Simulation summary

isolated slab with 2 metal-atom layers built from bulk ferroelectric Pca21 Hf0.5Zr0.5O2 in the (001) orientation, polar axis along c, alternating Hf and Zr planes, 1 OH⁻ adsorbed on the positive surface and 1 H⁺ on the negative surface per 26 Å² cell by one-shot HSE06 on r²SCAN+rVV10 orbitals and geometries (remark: not checked against measurements; it may have no barrier to the lower form; only metastable) -> surface energy (mean of both faces, relative to the crystal and free H2O at 0 K) 1.1 J/m², energy relative to the bulk monoclinic (P21/c) phase and free H2O at 0 K 960.4 meV per cation